Simulation summary

Compound & System & Theory & Remark & Result \\
\hline
Ge(100)-(2×1), with one I on each dimer atom & etch step (*Ge)2(*GeI)GeI + H2O(g) + H2O(g) → (*Ge)2(*GeI)Ge(OH) + HI(g) + H2O(g) (H2O replacing I, with a second H2O as the proton's relay), 1.28 nm² cell & r²SCAN+rVV10 & - & ZPE correction to ΔE_coads of both molecules before reaction 0.14 eV; zero-point vibrational energy correction to the overall reaction energy, separated reactants to separated products -0.09 eV \\
GaN(0001) with Cl at three quarters of a monolayer relative to the top Ga layer & etch step *GaCl2 + *N + HF(g) + HF(g) → *GaCl2-F + *N-H + HF(g), where F is shared with Ga and Ga (HF splitting its H-F bond over GaCl2 and N, with a second HF as the proton's relay), simulation cell with a 1.05 nm² cross-section parallel to the surface & r²SCAN+rVV10 & the polar slab has an unscreened field & ZPE correction to ΔE_coads of both molecules before reaction 0.08 eV \\
amorphous SiO₂ with a surface F coverage of 4.1 nm⁻² & etch step (*O)SiF3 + HF(g) + H2O(g) → *OH + H2O(g) + SiF4(g) (HF breaking the last Si-O back bond, with H2O as the proton's relay; once the site has reacted with 2 HF), reaction site: Si, initial bonds to F: 1.56, 1.57 and 1.57 Å, to O: 1.60 Å, bond broken: 1.60 Å, cell area: 1.45 nm² & r²SCAN+rVV10 & one patch of a glass that a learned potential made; one site of one small amorphous model; the surface is metastable, as it has a lower form & vibrational zero-point term in the energy of co-adsorption of both unreacted molecules 0.19 eV; zero-point contribution to ΔE_rxn from separated reactants to separated products 0.07 eV \\
fluorinated bixbyite In2O3(111), with 3.4 bridging F per nm² & etch step *InF2 + *O + HF(g) + H2O(g) → *InF2-F + *O-H + H2O(g) (HF splitting its H-F bond over InF2 and O, with H2O as the proton's relay), 1.78 nm² cell & r²SCAN+rVV10 & - & vibrational zero-point term in the energy of co-adsorption of both unreacted molecules 0.17 eV; zero-point contribution to ΔE_rxn from separated reactants to separated products 0.11 eV \\
NH₂/NH-terminated β-Si₃N₄(0001) (6.0 and 6.0 nm⁻², respectively) & etch step (*N)2Si(OH)2 + H2O(g) + NH3(g) → (*N)Si(OH)3 + *NH + NH3(g) (H2O breaking the Si-N back bond, with NH3 as the proton's relay; once the site has reacted with 1 H2O; the site also has a dative bond to *NH2), simulation cell with a 1.50 nm² cross-section parallel to the surface & r²SCAN+rVV10 & - & ZPE correction to ΔE_coads of both molecules before reaction 0.18 eV \\